Simulation summary

| Formula | Case | Functional | Remark | Result |
|---|---|---|---|---|
| clean Ge(100)-p(2×2) surface with asymmetric dimers | Cl atom (in Cl3Ti; bonded to Ti; Cl-Ti 2.17 Å) of the adsorbed product of the step TiCl4 → TiCl3* + Cl*, coverage 0.78 per nm² | r2SCAN on r2SCAN+rVV10 geometries | the product may have lower forms | Bader charge of Cl (ground state) -0.50 e |
| bare m-ZrO2(-111) surface | Cl atom (bonded to Si, and to Zr of the surface; Cl-Si 2.20 Å, Cl-surface Zr 2.71 Å) of intact adsorbed SiHCl3, coverage 0.75 per nm² | r2SCAN on r2SCAN+rVV10 geometries | at best metastable, as a reacted form is lower | Bader charge of Cl (ground state) -0.72 e; Bader charge of Cl (with the core hole, counting its charge) 0.00 e; adsorbate's gain of Bader electrons with the core hole (which overstates the charge transfer) 0.19 |